Computed values

TiO2(001) (anatase, hydroxylated, terminal OH at 4.7 nm⁻²), surface Ti atom (bonded to 5 O, and to O of the adsorbate; 1.6 Å below the adsorbate-free surface's top heavy atom) beside intact adsorbed O3, adsorbate coverage of 0.78 per nm² by r2SCAN ΔSCF on r2SCAN+rVV10 geometries (remark: the real surface's full reconstruction is left out; its calibration, in a metal, may not carry over; less sure for a transition metal in a compound) -> core-level Ti 2p3/2 binding energy (from the vacuum level of the adsorbate-free surface, calibrated to one measured line) 463.47 eV